DFT results

- a-InGaO (In:Ga = 3:1), O atom (bonded to 4 In at 2.13 to 2.42 Å), quenched structure 7, no defects: r2SCAN (remark: such values missed their lab check; a learned potential made the glass) ¹⁷O C_Q 2.42 MHz, asymmetry parameter η of the electric field gradient tensor 0.54
- (0001) face of β-Si₃N₄ bearing 6.0 NH₂ and 6.0 NH per 100 Å², reaction N-H* + TiF4 → N-TiF3* + HF (first ligand exchange), 1.50 nm² surface cell: r²SCAN+rVV10 (remark: so low a frequency is only rough) transition-state ν_imag (lower bound) 62 cm-1